First-principles data

At the harmonic transition-state theory on rev-vdW-DF2 level, the reaction Hf(MeCp)2N* → Hf(MeCp)2* + N* on Hf/N-terminated HfN(100) (remark: this method missed its lab check on barriers; the barrier may be far too high, as the path may not begin at the reactant's lowest pose) shows a log₁₀(k_−1/s⁻¹), reverse step, per site with θ = 1 for each reacting adsorbate, T = 300 °C of 9.9.
According to harmonic transition-state theory on rev-vdW-DF2, the bond-breaking step Si3H8* → SiH3SiH2* + SiH3* on Co/Si-terminated CoSi(100) with a pre-adsorbed iPr-dad layer of 0.6 nm⁻² (1.56 nm² cell, iPr-dad: 1,4-diisopropyl-1,4-diazabutadiene) (remark: this method missed its lab check on clean surfaces' barriers) has a log₁₀(k_−1/s⁻¹), reverse step, per site with θ = 1 for each reacting adsorbate, T = 300 °C of 4.2 and a log10 of the reactive uptake coefficient at 300 °C, excluding site blocking by the layer of 0.0.
At the harmonic transition-state theory on RPBE//rev-vdW-DF2 level, the surface reaction HCOOH_ads → CHOH_ads + O_ads on Ru(0001) with 2.9 × 10¹⁴ cm⁻² of preadsorbed CH2CHCH2 (slab cell with a surface area of 1.02 nm²) (remark: an adsorbed state may be short-lived) shows a log₁₀(k_−1/s⁻¹), reverse step, per site with θ = 1 for each reacting adsorbate, T = 300 °C of 4.7.
According to harmonic transition-state theory on r2SCAN+rVV10//rev-vdW-DF2, the surface step OH_ads → H_ads + O_ads on tetragonal WSi2(112) (Si-terminated) with 14.5 O per nm² preadsorbed (slab cell with a surface area of 1.24 nm²) (remark: the same calculation in rev-vdW-DF2 missed its lab check on clean surfaces' barriers; the surface itself rearranges; the layer rearranges into a lower form than its reference; the layer rearranges into a higher form than its reference, and a lower one may exist; the layer has a lower arrangement that the search missed; may include a further rebuilding of the surface) has a log₁₀(k_−1/s⁻¹), reverse step, per site with θ = 1 for each reacting adsorbate, T = 300 °C of -6.4.